{"compound": "a free-standing (011) film of 8 cation layers cut from polar orthorhombic (Pca21) Hf0.5Zr0.5O2", "system": "polar axis c, Hf and Zr in alternate planes, with 3 H2O taken up on each face per 37 Å² cell", "method": "one-shot HSE06 on r2SCAN+rVV10 orbitals and geometries", "remark": "the same calculation in r2SCAN+rVV10 missed its lab check; includes the effect of the field from its faces' net charge; the bare film is only metastable", "reaction energy per H2O taken up by the bare film (negative if exothermic) [eV]": -1.222}